First-principles data

amorphous In<sub>2</sub>O<sub>3</sub>, In atom (bonded to 5 O at 2.09 to 2.23 Å) (the higher in coupling of 2 such), defect-free, quenched sample 7 by r²SCAN (remark: such values missed their lab check, which had only other elements; a learned potential made the glass) => indium-115 quadrupolar coupling C_Q 254 MHz, electric field gradient asymmetry parameter 0.33
amorphous InGaZnO<sub>4</sub>, In atom (bonded to 6 O; 3.53 Å from the defect) at an O vacancy with one H 3.5 Å away (charge -1; as H on metal; the missing O was bonded to 3 In and 1 Ga; the metals nearest to the vacant site are In at 1.6 Å, In at 1.8 Å, In at 2.2 Å, Zn at 3.5 Å and Ga at 3.6 Å) by HSE06 on r2SCAN geometries (remark: such values missed their lab check, which had only other elements; a learned potential made the glass; metals trap two of the electrons, and in HSE06 such forms are almost never as stable as charge +1) => indium-115 quadrupolar coupling C_Q 283 MHz
amorphous In-Ga oxide (In:Ga = 1:1), In atom (neighbours O at 2.03, 2.14, 2.17, 2.21 and 2.61 Å; H at 1.85 Å; nearest metal In at 3.20 Å; 1.85 Å from the defect) at an O vacancy holding two H (charge 0; as two H on metals; the missing O was bonded to 3 Ga; nearest metals Ga at 1.6 Å, Ga at 2.1 Å, Ga at 2.4 Å, In at 3.3 Å and Ga at 3.4 Å) by LAK on r2SCAN geometries (remark: such values missed their lab check, which had only other elements; a learned potential made the glass; includes a lasting rearrangement of the glass) => indium-115 quadrupolar coupling C_Q -267 MHz, electric field gradient asymmetry parameter 0.46
a-InGaZnO (In:Ga:Zn = 5:1:6), In atom (with a share of the trapped electrons; neighbours O at 2.13, 2.13 and 2.22 Å; nearest metal Ga at 2.95 Å; 1.57 Å from the defect) at an O vacancy (charge 0; the missing O was bonded to 2 In and 1 Ga; nearest metals In at 1.6 Å, Ga at 1.7 Å, In at 2.4 Å, Zn at 3.3 Å and In at 3.6 Å) by LAK on r2SCAN geometries (remark: such values missed their lab check, which had only other elements; a learned potential made the glass; it may ionize in a larger cell) => indium-115 quadrupolar coupling C_Q 246 MHz, electric field gradient asymmetry parameter 0.50